[rev-vdW-DF2//r2SCAN+rVV10] adsorbed ClF on alpha-cristobalite SiO2(101), 4.9 single SiOH/nm², undissociated, 0.61 molecules/nm² (remark: the same calculation in r2SCAN+rVV10 missed its lab check): ΔE_ads (negative means binding) = -0.52 eV